Computed values

DFT (r2SCAN) predicts that orthorhombic CsPO3 in C2221, #20 has an ion-clamped dielectric constant (r²SCAN) of 2.36.
DFT (r2SCAN) gives monoclinic Na3BiMg2O6 in C2/m, #12 an ion-clamped dielectric constant (r²SCAN) of 3.38.
DFT (r2SCAN) predicts that tetragonal KReO4 in I41/amd, #141 has an ion-clamped dielectric constant (r²SCAN) of 2.41.
DFT (r2SCAN) gives tetragonal NaBF4 in I-4, #82 an ion-clamped dielectric constant (r²SCAN) of 1.72.